First-principles data

PET-OMAD-S (machine-learned potential) predicts that TaAs (tantalum monoarsenide) (P-6m2) has a V/N of 17.1 Å³ per atom.
PBEsol predicts that SrAgO<sub>2</sub> (P4/mmm) (remark: without LO-TO splitting) has a maximum zone-center phonon frequency (no LO-TO splitting) of 565 cm-1.